At the LDA on r2SCAN+rVV10 geometries level, an m-Hf$_{0.5}$Zr$_{0.5}$O$_{2}$ ($\bar{1}$11) slab in vacuum (P21/c, 6 cation layers) (Hf/Zr alternating plane by plane, clean surfaces, 2 substitutional Ga at Hf sites with 1 O vacancy in a 44 Å² lateral cell, dopants in the second cation layer from the surface) (remark: not checked against measurements; includes a move of the O vacancy to the surface) shows a solution energy (taking up β-Ga2O3 and giving off monoclinic HfO2) of 0.942 eV per Ga and a change on doping in the vacuum-level step (face near the dopants minus far face) of -0.05 eV.